Fe₇Ni (P6̄m2), -3% uniaxial strain along [0001]; PBEsol; strain averaged over the two transverse directions: 0.565 %
Mn₂Fe₅ (R3̄m), +4.5% uniaxial strain along [0001]; PBE (remark: doubtful); strain averaged over the two transverse directions: -0.733 %